Compound, Symmetry, System, Functional, Remark, Result, experimental value
Cd2Mg5Se7, R3m, -, DFT (LDA), -, ΔE_f -0.99 eV atom⁻¹, -
cubic NbCrBa2S6, Fm-3m, -, HISS, not the ground state, atomic volume 22.2 A^3/atom, -
Zr2SnS2Se4, P3m1, +2.4% uniaxial strain along [11-20], DFT (LDA), -, elastic strain energy 4.429 meV atom⁻¹; σ_uniaxial (tensile > 0) 2.556 GPa, -
moganite (SiO2), C2/c, -, r²SCAN+D3(BJ)-ATM, -, static relative permittivity 4.5, SiO2 (amorphous): static permittivity 3.78 (298 K)
cubic MgSiF6, Fm-3m, -, HSE06+BSE, -, binding energy E_b of the lowest-energy direct exciton 2.144 eV; n at 589 nm including e–h interaction 1.390, -
MgZnS2, P-4m2, +1% biaxial strain in the (001) plane, DD-r²SCANH, -, theoretical E_g^dir 4.423 eV, -
trigonal SnHf2SSe5, P3m1, -, rVV10, -, conduction-band effective mass 0.45 m₀, -
tetragonal ordered AlP0.75As0.25, P-4m2, -, DFT-HSE06, -, elastic modulus C13 64.56 GPa; elastic modulus C33 132.7 GPa; elastic modulus C44 63.87 GPa; Poisson's ratio (Hill) 0.261; empirically estimated Vickers hardness 7.508 GPa; longitudinal wave velocity of the polycrystalline aggregate 7.513 km/s, -
monoclinic Zn3Mg3SSe2Te3, Pm, -, DFT-r2SCAN, -, conduction-band effective mass 0.18 m₀, -
monoclinic WK2O2F4, C2/m, -, DFT-PBEsol, -, static relative permittivity 12.4, -
triclinic GaAlZnSe2STe, P1, -, DFT-r2SCAN, -, bulk modulus B_0 43 GPa, -
tetragonal Ni2YGeP, I4mm, -, PBEsol+DMFT, -, highest long-lived on-site d-electron moment in the paramagnetic (PM) phase 0.050 μ_B; largest instantaneous d-shell magnetic moment 0.973 μ_B; quasiparticle mass enhancement 1.163, -
tetragonal Ni2ZrSi2, I4/mmm, -, DFT (LDA), -, lowest zone-center optical phonon frequency (negative if imaginary) 175.4 cm^-1, -
Cd2Sn2SSe3, Pmm2, -, MACE-MPA-0 (machine-learned potential), -, atomic volume 25.1 A^3/atom, -
akimotoite (MgSiO3), -, -, PBEsol+D3(BJ), doubtful: it includes the strain energy of another functional's geometry, ΔE_f -2.87 eV atom⁻¹, "formation enthalpy -1490 kJ/mol (ilmenite, 298 K)"
orthorhombic AlGa3N3Sb, Amm2, -, DFT-r2SCAN, without LO-TO splitting, ω_max(Γ) 544 cm^-1, -